DFT results

compound; space group; case; theory; remark; E_form [eV]
Ga8P3As5; R3m; neutral As vacancy (site 1 of 5), 48-atom cell, from the pure elements; GAM; doubtful: it includes the strain energy of another functional's geometry; 2.4